transition-state theory on r2SCAN+rVV10 (no better than guessing on published processes) gives the initial uptake of tricarbonyl(trimethylenemethane)ruthenium after the inhibitor bis(dimethylamino)dimethylsilane (100 Pa; a layer with a one-molecule gap in each cell wherever it stays, which leaves SiOCH with none) on bare Ru(0001) versus methylated amorphous SiO2 (a model of SiOCH), with 2.8 Si-CH3 and 1.4 OH per nm² (precursor at 10 Pa) (remark: this method missed its lab check on sticking probabilities; first steps on ideal surfaces, not a film's selectivity; one patch of a glass that a learned potential made; the limits are for a further step that takes 1 s or no time; the slab may have a lower form; this approach missed its lab check on selectivity; uptake on Ru(0001) may be too high; uptake on SiOCH may be too low) a lower limit of log10 of the uptake rate on Ru(0001) over that on SiOCH (250 °C) of 9.7, a lower limit of log10 of the uptake rate on Ru(0001) over that on SiOCH (350 °C) of 8.9, a upper limit of log10 of the uptake rate on Ru(0001) over that on SiOCH (250 °C) of 11.1 and a upper limit of log10 of the uptake rate on Ru(0001) over that on SiOCH (350 °C) of 12.2.